## one H2O molecule on free-standing monolayer h-BN with a triangular 16-atom hole (ten B and six N) whose 12 rim atoms are replaced by O, the relaxed defect's two sides differ, and one is called the upper
r2SCAN+rVV10 results
zero-point energy correction at the permeation transition state relative to the free gas: 0.078 eV